LiNiO2 (Pmmn) by r2SCAN+U => G-modulus 93 GPa, modulus of elasticity in tension 227 GPa